When hexagonal Ti3Ir2RhIn3 (P-62m, No. 189) is calculated with rMS-RPBEl (remark: doubtful: it includes the strain energy of another functional's geometry), the formation energy is -0.55 eV/atom. We ran HSE on Ru substituting for Pt (site 1 of 3) in Pt3Al (P4/mbm) (1 in 24) and found that its density of states within about 0.4 eV of the Fermi level is 0.413 states/eV per atom. We ran GAM on a Sr-on-Ba substitution (Sr_Ba) in cubic Ba2ZnSn (Fm-3m, No. 225) (on 1 of 16 sublattice sites) and found that its substitution energy is -0.01 eV. When monoclinic ZrH2S2 (C2/m, No. 12) is calculated with PET-OMAD-S+D3(BJ) (machine-learned potential), the bulk modulus is 20 GPa. When the (110) surface plane of tetragonal SrHN (I4mm, No. 107) (10.6 Å slab) is calculated with HISS, the electron affinity is 0.93 eV. When tetragonal TaTiMo2Al12 (I4/mmm, No. 139) is calculated with GGA-PBEsol, the density of states within about 0.4 eV of the Fermi level is 0.388 states/eV per atom. We ran HSE on an In-on-Se substitution (In_Se) in monoclinic CaSeO3 (P21/c, No. 14) (on 1 of 8 sublattice sites) and found that its lattice constant a is 6.417 Å, its lattice constant b is 6.743 Å, its lattice constant c is 8.275 Å, its mean distance from the doped site to its 3 nearest neighbours is 2.059 Å and its change in volume per atom is 0.856 %. When a (001)-oriented film of LuSn2 (t ≈ 8 Å, outermost Lu atoms replaced with Y) is calculated with HSE (remark: doubtful), the density of states within about 0.2 eV of the Fermi level is 0.379 states/eV per atom. We ran TM on In2AlTe4 (I-42m) and found that its density of states within about 0.2 eV of the Fermi level is 0.319 states/eV per atom. We ran HSE on the (110) surface plane of orthorhombic Cu2SnS2Se (Cmc21, No. 36) (5.8 Å slab) and found that its electron affinity is 4.20 eV. When the (100) surface plane of tetragonal TiAu4 (I4/m, No. 87) (6.5 Å slab) is calculated with MS-B86bl (remark: doubtful: it includes the strain energy of another functional's geometry), the surface energy is 1.69 J/m2. We ran HISS on the (110) surface plane of cubic PdNiSb (F-43m, No. 216) (6.2 Å slab) and found that its calculated band gap is 0.00 eV. When a Ge-on-Ni substitution (Ge_Ni) in CuAl2-type Ta2Ni (x_Ge = 25%) is calculated with GGA-PBEsol, the density of states within about 0.4 eV of the Fermi level is 0.810 states/eV per atom. We ran HSE on MgZrSe2 (P63/mmc) (remark: doubtful: it includes the strain energy of another functional's geometry) and found that its formation energy is -1.41 eV/atom. When orthorhombic ordered Hg0.4Zn0.6S (Imm2, No. 44) is calculated with Stillinger-Weber (force field), the shear modulus (Hill average) is 23.65 GPa, the Young's modulus (Hill average) is 64.32 GPa, the Poisson's ratio (Hill average) is 0.360, the longitudinal speed of sound in a polycrystal is 4.334 km/s, the transverse speed of sound in a polycrystal is 2.027 km/s and the elastic Debye temperature is 243.0 K. We ran r²SCAN on the (11-20) surface of CsCO3 (R-3c) (8.9 Å film) and found that its work function is 6.33 eV. When the (10-11) surface plane of AlB2-type YB2 (20.5 Å slab) is calculated with r²SCAN+D3(BJ), the surface energy is 2.08 J/m2. We ran HISS on rhombohedral SmOF and found that its net magnetic moment is 1.67 μB/atom. We ran HSE on a neutral Pt-on-Ru antisite (Pt_Ru) (next to 5 Pt and 7 Ru) in orthorhombic Ru5Pt3 (Cmm2, No. 35) (Ru-rich case, periodic cell with 32 atoms) (remark: doubtful: it includes the strain energy of another functional's geometry) and found that its formation energy is -0.45 eV. We ran GGA-PBEsol on orthorhombic La2BiSbO4Te2 (Amm2, No. 38) and found that its formation energy is -2.00 eV/atom. When Pb4CdS5 (I4) is calculated with GGA-PBEsol, the mean electron effective mass is 0.20 m_e. We ran PET-MAD-S 1.6 (machine-learned potential) on orthorhombic NbRhP (Pnma, No. 62) and found that its volume is 14.3 Å³/atom. We ran r²SCAN on a Sn-on-Ni substitution (Sn_Ni) in spinel Ni2GeO4 (x_Sn = 25%) (remark: doubtful: the moment doesn't fit the electron count, so bands are partly filled on this k-mesh) and found that its net spin moment of the cell is 4.576 μB and its largest spin moment on one atom is 1.505 μB. When a neutral Cd-on-Ge antisite (Cd_Ge) in tetragonal Cd2GeSe4 (I-4, No. 82) (35-atom host supercell) is calculated with DD-r²SCANH (remark: doubtful: the run may have ended in a false, metastable or unconverged electronic or spin state), the calculated widest gap near the Fermi level is 1.751 eV, the calculated gap between filled and empty levels is 0.000 eV, the net spin moment of the cell is 0.250 μB and the largest spin moment on one atom is 0.034 μB.